## GaP, (110) film, about 8 Å thick, with N for the outermost P
DFT-PBEsol results
remark: doubtful: the gap is so narrow that the bands may be crossed or inverted
calculated band gap E_g: 0.13 eV

## TaVN2 (P3), neutral V vacancy (site 2 of 3), 36-atom cell
DFT-r2SCAN results
density of states within about 0.4 eV of the Fermi energy: 0.273 states/eV per atom